{"compound": "CaBiCoO₅", "space_group": "P2₁/c, #14", "method": "r2SCAN+U", "mean Bader basin volume (Ca) [Å³]": 12.8, "mean Bader basin volume (Bi) [Å³]": 14.0, "mean Bader basin volume (Co) [Å³]": 9.4, "mean Bader basin volume (O) [Å³]": 16.9}